Calculated properties

MACE-MPA-0 (machine-learned potential) predicts that Pd5AlGe (space group P4/mmm) has a volume of 15.6 Å³ per atom.
GGA-PBEsol gives CdLi2SiTe4 (space group I-42m) (remark: without LO-TO splitting) a highest zone-center phonon frequency of 377 cm⁻¹.
HSE06 hybrid DFT gives AuF6Sc (space group R-3) a volume of 16.0 Å³ per atom.
AM05 gives BaSr (space group Pm-3m) a volume of 57.2 Å³ per atom.